Computed values

With hybrid DFT (HSE06), we obtain for Al-site Mg in sillimanite (Al$_{2}$SiO$_{5}$) (4a (0, 0, 0)) (remark: further charges may be stable) an acceptor level (0/-1) above E$_{v}$ of 1.08 eV and an acceptor level (0/-1) below E$_{c}$ of 5.99 eV.
Calculations on the (0001) hexagonal LaNiSb surface (P6$_{3}$/mmc) (NiSb-terminated, with La beneath and, on the other side, La-terminated, with NiSb beneath) with DFT (r2SCAN) yield a mean surface energy γ of 1.38 J m-2 and a directionally averaged mean tensile surface stress f of 1.8 N/m.
Calculations on a random alloy of Pt$_{0.857}$Hf$_{0.143}$Se$_{2}$ (P$\bar{3}$m1) with hybrid DFT (HSE06) yield a calculated VBM–CBM gap of 0.74 eV.
Calculations on an interstitial H atom in stannite-type Cu$_{2}$HgSnS$_{4}$ (in the growth environment that most promotes this defect) with r2SCAN with HSE06 band edges yield a formation energy with the Fermi level at midgap of 1.15 eV.